First-principles data

Task: estimate the r2SCAN result for Hg4 Se1 Te3 in Pmn21.
Answer: cell length a 9.127 Å, unit-cell edge length b 7.927 Å and unit cell dimension c 7.519 Å

Task: estimate the r2SCAN result for intermetallic Ca2Pt3PdAl4 in P-4m2.
Answer: cell length a 4.303 Å and unit cell dimension c 10.11 Å

Q: What does PET-OMat-S (machine-learned potential) give for BaMnFeAs2 (barium manganese iron arsenide) in I-4m2 (remark: doubtful: it relaxed to a cell whose proportions differ from the given one's by over 8%; without LO-TO splitting)?
A: The highest optical phonon frequency at Γ is 269 1/cm.

Q: What does AM05 give for intermetallic Sc2Mn3Fe in P63/mmc?
A: The average DOS within approximately ±0.4 eV of the Fermi level is 1.202 states/eV per atom, the spin polarization near the Fermi level is 3.52 % and the max. atomic spin moment m_s is 1.228 μ_B.

Task: estimate the HSE06 result for B2 Ba2 Mg1 O6 in R-3m.
Answer: calculated largest spacing between adjacent energy levels near the Fermi level 6.553 eV and calculated gap between the highest occupied and lowest unoccupied levels 6.553 eV

Task: estimate the r2SCAN result for neutral Cu on the Ag site in intermetallic NiAgCu5 in I4mm (35-atom host supercell).
Answer: average DOS within approximately ±0.4 eV of the Fermi level 0.521 states/eV per atom

Task: estimate the LDA result for the (0 1 0) face of TiSi2-type TiGe2 (t_film = 6.4 Å).
Answer: WF 4.7 eV

Q: What does TASK give for a sheet of Mo2SSe2Te (remark: doubtful)?
A: The electron affinity χ is 3.9 eV.

Task: estimate the TM result for the neutral P vacancy (site 1 of 4) in O6 P2 Pb1 in P21/c (72-atom cell, chemical potentials of the pure elements) (remark: doubtful: it includes the strain energy of another functional's geometry).
Answer: formation enthalpy 10.2 eV

Q: What does TM give for Cu-site Au in CuNb2O6 (copper niobium oxide) in P-1 (1 out of 4) (remark: not the ground state)?
A: The calculated largest spacing between adjacent energy levels near the Fermi level is 1.113 eV and the calculated gap between the highest occupied and lowest unoccupied levels is 0.112 eV.
When CuNb2O6 (phase not stated) is measured, the band gap is 1.9 eV (powder, p-type, solution combustion synthesis, calcined at 600 C).

Task: estimate the r2SCAN result for the neutral Al vacancy (site 2 of 3) in intermetallic Ti2Zn3Al3 in Pmmm (32-atom host supercell) (remark: doubtful: the average over energy may be far from the value at the Fermi level itself, and can even change the other way).
Answer: average DOS within approximately ±0.4 eV of the Fermi level 0.418 states/eV per atom

Task: estimate the HSE06 result for Hf-site Zr (site 2 of 3) in Hf3Ta2NbC6 (hafnium tantalum niobium carbide) in P3m1 (1 out of 9).
Answer: substitution energy 0.1 eV

Task: estimate the DD-PBE0 result for the neutral Mg vacancy (site 3 of 3) in Mg5Ni3O8 (magnesium nickel oxide) in R-3m (32-atom host supercell) (remark: doubtful).
Answer: calculated largest spacing between adjacent energy levels near the Fermi level 2.021 eV and calculated gap between the highest occupied and lowest unoccupied levels 2.021 eV

Q: What does HSE06 give for the (1 0 0) face of K2S3 (potassium sulfide) in Cmc21 (t_film = 10.8 Å)?
A: The calculated bandgap is 2.6 eV.

Q: What does r2SCAN+D3(BJ) give for Cs2K2OsO4 (cesium potassium osmium oxide) in C2/m?
A: The net spin moment is 0.2 μ_B/atom.

Task: estimate the SevenNet-0 (machine-learned potential) result for intermetallic NbRu3Ni2Al4 in Amm2.
Answer: isotropic shear modulus μ (Hill approximation) 52.88 GPa, modulus of elasticity (Hill average) 145.7 GPa, Poisson's ratio (Voigt–Reuss–Hill average) 0.377, polycrystalline P-wave velocity 5.943 km/s, shear sound speed (polycrystalline) 2.640 km/s and Θ_D (elastic) 371.6 K